Computed values

| compound | case | theory | remark | H binding energy relative to interstitial H 5.8 Å into a-ZrO2, positive if bound, EF at the VBM of a-ZrO2 [eV] | binding energy of H relative to interstitial H at 5.8 Å into the amorphous ZrO2, positive for bound, EF at the a-ZrO2 midgap [eV] |
|---|---|---|---|---|---|
| V_O with added H near the a-ZrO2/a-Al2O3 interface | 5.4 Å into the amorphous ZrO2 from interface 1 | r²SCAN | one site in one model; a lower structure may be missing; the passivant doesn't stay bonded at the defect; includes a wider rearrangement of the stack; not checked against measurements | -0.46 | -0.46 |